DFT results

r²SCAN run on C₃Ta₂Ti₂ (C2/m) finished: formation energy = -0.9 eV per atom
r²SCAN run on Sc3N2 (R-3m) finished: cell volume per atom = 14 Å³/atom
r2SCAN+rVV10 run on C₅Hf₆ (C2/m) finished: net magnetic moment μ = 0.0 μB/atom
r2SCAN with the coupling to phonons run on FeB-type HfSi (Pnma) finished: r2SCAN Sommerfeld coefficient = 0.98 mJ/(mol K²)
r²SCAN run on HfSbSc (P4/nmm) finished: cell volume per atom = 23 Å³/atom
HSE06+D3 run on GeInTe (R3̄m) (remark: without scattering by electrons, k-mesh untested) finished: a-axis lattice thermal conductivity at 300 K (BTE, HSE06) = 12.98 W/(m·K), lattice thermal conductivity along the b axis at 300 K from the Boltzmann transport equation with HSE06 = 12.98 W/(m·K), κ_L,c (300 K, BTE, HSE06) = 3.15 W/(m·K), HSE06 BTE lattice thermal conductivity κ_L in the best-conducting direction at 300 K = 12.98 W/(m·K), mean lattice contribution to the thermal conductivity at 300 K with all elements monoisotopic (Boltzmann equation, HSE06) = 10.24 W/(m·K)
HSE run on AlIn₂N₃ (Cmc2₁) finished: theoretical E_g = 2.1 eV
r²SCAN run on MoTc₂Ti (Fm3̄m) finished: formation energy = -0.4 eV per atom
Meep, on r2SCAN run on GdLa₂Si₂ (P4/mbm) finished: wire-grid PER at 365 nm = 24.5 dB, WGP transmittance at 365 nm = 65 %
r²SCAN run on Pd₁₃Te₂ (P1̄) finished: bulk modulus = 159 GPa
r²SCAN run on double perovskite MnNiO₆Sc₂ (remark: the magnetic order is undecided) finished: largest atomic magnetic moment = 2.39 Bohr magnetons, magnetization = 0.12 T, min(E_non-FM) − E_FM = -13 meV per magnetic atom
GGA-PBEsol run on (101̄0)-oriented Ga₂MoTi₃ surface (P3̄m1) finished: workfunction = 4.0 eV
r²SCAN run on SrPd3Zn2 (P6/mmm) finished: root-mean-square band velocity at E_F = 8.32 10⁵ m/s, a-axis plasma frequency = 3.58 eV, Drude plasma frequency for E ∥ b = 3.58 eV, ħω_p,c = 7.52 eV
Boltzmann equation in r2SCAN+rVV10 run on Mg2HgZnTe4 (I-42m) finished: ratio of coherence conductivity κ_c to total lattice thermal conductivity κ_L at 300 K (BTE with the r2SCAN functional) = 3.93 %, max/min LTC anisotropy at 300 K (DFT-r2SCAN + BTE) = 1.28, minimum over directions of the lattice thermal conductivity κ_l at 300 K from r2SCAN Boltzmann transport = 1.62 W/(m·K), mean relative phonon linewidth at 300 K (BTE, r2SCAN) = 1.86 %, average lattice thermal conductivity at 300 K from the Boltzmann transport equation with r2SCAN = 1.93 W/(m·K), average κ_lat (r2SCAN+vdW, 300 K, grain size 50 nm) = 1 W/(m·K)
r²SCAN run on GeNiSc (Pnma) finished: density = 6.34 g/cm^3, formation energy with respect to competing phases = -59 meV/atom, atomisation energy per atom = 5.03 eV per atom, density of states at the Fermi level = 0.43 per eV per atom
r2SCAN+rVV10 run on (123)-oriented As₄GeHg₂Sn surface (I4̄) finished: γ_surf = 0.7 J/m2